r2SCAN run on GaAs (space group F-43m), ordered alloy with silicon at a site fraction x = 1/8 on the gallium sublattice, neutral Ga7SiAs8 supercell, space group F-43m, uniaxial tension along [111], all other stress components relaxed finished: transverse strain (along [1-10], at 1% tensile strain) = -0.3 %, transverse strain (along [1-10], at 2.5% tensile strain) = -0.6 %, transverse strain (along [1-10], at 5% tensile strain) = -1.1 %, transverse strain (along [1-10], at 7.5% tensile strain) = -1.5 %, transverse strain (along [1-10], at 10% tensile strain) = -1.8 %, transverse strain (along [1-10], at 12.5% tensile strain) = -2.0 %
r2SCAN run on AlN (space group P6_3mc), wurtzite, uniaxial compression along [2-1-10], all other stress components relaxed finished: transverse strain (perpendicular to the load and to [0001], at 12% compressive strain) = 3.0 %, transverse strain (perpendicular to the load and to [0001], at 14% compressive strain) = 3.5 %
r2SCAN run on CaF2 (space group Fm-3m), fluorite-type structure, in tension along [100], other stresses relaxed (remark: past the first instability in r2SCAN) finished: transverse strain (perpendicular to the load and to [010], at 27.5% tensile strain) = -2.7 %, transverse strain (perpendicular to the load and to [010], at 30% tensile strain) = -2.6 %, transverse strain (perpendicular to the load and to [010], at 32.5% tensile strain) = -2.4 %, transverse strain (perpendicular to the load and to [010], at 35% tensile strain) = -2.1 %, transverse strain (perpendicular to the load and to [010], at 37.5% tensile strain) = -1.8 %, transverse strain (perpendicular to the load and to [010], at 40% tensile strain) = -1.5 %